First-principles data

amorphous mixed oxide of indium, gallium and zinc in the atomic proportions 5:1:6, O atom (bonded to 3 In and 1 Ga; 3.87 Å from the defect) at an O vacancy holding one H (charge -1; as H on metal; the missing O was bonded to 2 In and 2 Zn; nearest metals Zn at 1.8 Å, In at 2.0 Å, Zn at 2.3 Å, In at 2.7 Å and In at 3.7 Å); HSE06 on r2SCAN geometries (remark: such values missed their lab check; a learned potential made the glass; it may ionize in a larger cell; metals trap two of the electrons, and in HSE06 such forms are almost never as stable as charge +1); quadrupole coupling C_Q of ¹⁷O: -1.79 MHz
a-InGaZnO₄, O atom (bonded to 4 In; 3.35 Å from the defect) at interstitial H (charge -1; as H on metal; nearest metals Zn at 1.8 Å, In at 1.8 Å, In at 2.6 Å, In at 3.2 Å and Ga at 3.3 Å); HSE06 on r2SCAN geometries (remark: such values missed their lab check; a learned potential made the glass; usually not the lowest form at this charge; includes a lasting rearrangement of the glass; the sign means little, as η is near 1); quadrupole coupling C_Q of ¹⁷O: 1.68 MHz
a-In₂O₃, O atom (bonded to 3 In at 2.06 to 2.17 Å), pristine, quenched model 4; DFT (r2SCAN) (remark: such values missed their lab check; a learned potential made the glass); quadrupole coupling C_Q of ¹⁷O: 3.65 MHz; field-gradient asymmetry η: 0.18
amorphous In-Ga-Zn oxide (In:Ga:Zn = 10:1:1), O atom (bonded to 3 In and 1 Ga at 2.06 to 2.27 Å), defect-free, quenched sample 3; r2SCAN with semicore states (remark: such values missed their lab check; a learned potential made the glass); quadrupole coupling C_Q of ¹⁷O: -2.63 MHz
amorphous mixed oxide of indium, gallium and zinc in the atomic proportions 3:1:2, O atom (bonded to 4 Zn; 2.60 Å from the defect) at an O vacancy holding one H (charge -1; as H on metal; the missing O was bonded to 2 In and 2 Zn; nearest metals In at 1.3 Å, In at 1.7 Å, In at 2.8 Å, Zn at 3.8 Å and Ga at 3.8 Å); LAK on r2SCAN geometries (remark: such values missed their lab check; a learned potential made the glass; metals trap two of the electrons, and in HSE06 such forms are almost never as stable as charge +1); quadrupole coupling C_Q of ¹⁷O: 1.00 MHz
amorphous mixed oxide of indium, gallium and zinc in the atomic proportions 2:1:2, O atom (bonded to 4 In at 2.10 to 2.28 Å), pristine, quenched model 2; DFT (r2SCAN) (remark: such values missed their lab check; a learned potential made the glass); quadrupole coupling C_Q of ¹⁷O: -0.91 MHz; field-gradient asymmetry η: 0.64
amorphous mixed oxide of indium, gallium and zinc in the atomic proportions 4:2:3, O atom (bonded to 2 Ga and 1 Zn; 3.89 Å from the defect) at interstitial H (charge -1; as H on metal; nearest metals In at 1.8 Å, In at 2.0 Å, Ga at 2.1 Å, In at 2.6 Å and In at 3.5 Å); LAK on r2SCAN geometries (remark: such values missed their lab check; a learned potential made the glass; usually not the lowest form at this charge); quadrupole coupling C_Q of ¹⁷O: 3.59 MHz
amorphous mixed oxide of indium, gallium and zinc in the atomic proportions 1:3:2, O atom (bonded to 3 Ga and 1 Zn at 1.89 to 2.08 Å), pristine, quenched model 3; LAK on r2SCAN geometries (remark: such values missed their lab check; a learned potential made the glass); quadrupole coupling C_Q of ¹⁷O: 1.59 MHz
amorphous mixed oxide of indium, gallium and zinc in the atomic proportions 1:1:4, O atom (bonded to 1 Ga and 2 Zn; 3.25 Å from the defect) at an O vacancy (charge 0; the missing O was bonded to 1 Ga and 2 Zn; nearest metals Zn at 1.5 Å, Ga at 1.6 Å, Zn at 1.8 Å, Zn at 3.4 Å and In at 3.6 Å); LAK on r2SCAN geometries (remark: such values missed their lab check; a learned potential made the glass); quadrupole coupling C_Q of ¹⁷O: 5.14 MHz
amorphous mixed oxide of indium, gallium and zinc in the atomic proportions 2:1:1, O atom (bonded to 2 In and 1 Ga at 1.83 to 2.10 Å), pristine, quenched model 7; r2SCAN with semicore states (remark: such values missed their lab check; a learned potential made the glass); quadrupole coupling C_Q of ¹⁷O: 4.65 MHz
amorphous ternary oxide containing indium and zinc in a mole ratio of 1 to 3, O atom (bonded to 3 Zn; to 1 In and 3 Zn without the defect; 1.82 Å from the defect) at interstitial H (charge -1; as a hydroxyl; nearest metals Zn at 2.6 Å, In at 2.7 Å, In at 2.8 Å, Zn at 2.9 Å and Zn at 2.9 Å); LAK on r2SCAN geometries (remark: such values missed their lab check; a learned potential made the glass; it may ionize in a larger cell; metals trap two of the electrons, and in HSE06 such forms are almost never as stable as charge +1); quadrupole coupling C_Q of ¹⁷O: 2.15 MHz
amorphous mixed oxide of indium, gallium and zinc in the atomic proportions 1:1:2, O atom (bonded to 1 In, 1 Ga and 2 Zn at 1.84 to 2.19 Å), pristine, quenched model 4; HSE06 on r2SCAN geometries (remark: such values missed their lab check; a learned potential made the glass; the sign means little, as η is near 1); quadrupole coupling C_Q of ¹⁷O: -4.24 MHz